Calculated properties

| Formula | Case | Functional | Volumetric mass density [g/cc] | Effective polar phonon frequency perpendicular to c [cm-1] | Effective polar phonon frequency along c [cm-1] |
|---|---|---|---|---|---|
| wurtzite GaN with Ca on 33.3% of the cation sites and Ta on 16.7% of the cation sites | stress-free, one quasi-random Ga24Ca16Ta8N48 cell | r²SCAN+rVV10 | 5.560 | 421 | 389 |